DFT results

We ran r2SCAN (VASP) on Y solute atom at an Al lattice site, coherent TB on (111), in Al [Fm-3m, No. 225] (vs. its position in the bulk host) (remark: not checked against measurements; the reference site may not be converged) and found that its site energy at 0.0 Å from the fault center (hexagonal stacking) is -0.069 eV, its segregation energy in a cubic-stacked layer 2.3 Å from the fault centre is -0.140 eV, its segregation energy in a cubic-stacked layer 4.6 Å from the fault centre is 0.069 eV and its segregation energy in a cubic-stacked layer 6.9 Å from the fault centre is 0.051 eV.
We ran r2SCAN+rVV10 on the HBr/cubic TaN(100) adsorption system (bare surface, distorted) (coverage 0.65 per nm², reacted: split into Br (on Ta) and H (on Ta), 1 Br-H bond opened) (remark: this method missed its lab check; the thin slab distorts; the surface is metastable, as it has a lower form) and found that its reaction energy for chemisorption from the gas, with reaction at the surface (negative = exothermic) is -2.98 eV.
We ran DFT-r2SCAN on the embedded four-layer slab with hexagonal stacking on (111) in GaSb [F-43m, No. 216] (for the two interfaces together) (remark: not checked against measurements) and found that its planar fault energy is 99.0 mJ/m² and its unrelaxed fault energy is 101 mJ/m².
We ran HSE06 on r2SCAN geometries on a Zn atom (bonded to 4 O; 3.46 Å from the defect) at an O vacancy (charge 0; the missing O was bonded to 4 Zn; nearest metals Zn at 1.5 Å, Zn at 1.8 Å, Zn at 2.0 Å, Zn at 2.4 Å and Zn at 3.2 Å) in a-InZnO (In:Zn = 1:5) (remark: such values missed their lab check; a learned potential made the glass) and found that its ⁶⁷Zn quadrupolar coupling constant C_Q is -18.9 MHz.
When a surface Si atom (bonded to O and Si, and to 2 O of the adsorbate; 0.4 Å below the adsorbate-free surface's top heavy atom) beside reacted RuO4 (split into O2Ru (on Si) and 2 × O (on Si)) on Si(100)-(2×1), with one OH and one H on each dimer, and every OH on the same side of the row (coverage 0.85 per nm²) is calculated with r2SCAN+rVV10 (remark: other products may be lower), the interatomic distance between bonded Si and O atoms is 1.63 Å, the bonded Si–Si distance is 2.41 Å, the shortest surface–adsorbate Si–O distance is 1.63 Å and the max. Si-O bond length (substrate-adsorbate) is 1.68 Å.
We ran ωB97M-V//ωB97X-D3(BJ) on dissociative electron capture by gaseous ZrH3(SH) to form the ZrH3⁻ anion and neutral SH (remark: not checked against measurements; a ground state's spin is unsure) and found that its minimum energy thermochemically required for the reaction at 0 K is 3.28 eV.
We ran transition-state theory on r2SCAN+rVV10 on the reaction HfCp(NMe2)3 → C11H22HfN3* + H* (by C-H scission; HfCp(NMe2)3 = (cyclopentadienyl)tris(dimethylamido)hafnium) at a full inhibitor layer of butanethiol (bound by BuSH → C4H9* + S* + ½ H2; 2.7 per nm²), less one molecule per cell, on bare W(110) (1.48 nm² cell, gas at 10 Pa) (remark: not checked against measurements; an unconfirmed saddle; assumes that the H is carried off; with estimated vibrations) and found that its common logarithm of the net per-site reaction rate in s⁻¹ at 150 °C, competition from other reactions ignored is 4.1, its common logarithm of the net per-site reaction rate in s⁻¹ at 250 °C, competition from other reactions ignored is 2.8 and its common logarithm of the net per-site reaction rate in s⁻¹ at 350 °C, competition from other reactions ignored is 1.2.
When SiH3(NMe2) adsorbed on bare β-Mo2N(001) (coverage 0.69 per nm², reacted: split into SiC2H7N (on Mo) and 2 × H (on Mo), 2 Si-H bonds opened) is calculated with vdW-DF2 (remark: the same calculation in r2SCAN+rVV10 missed its lab check; the surface is metastable, as it has a lower form; other products may be lower), the reaction energy for chemisorption from the gas, with reaction at the surface (negative = exothermic) is -1.86 eV.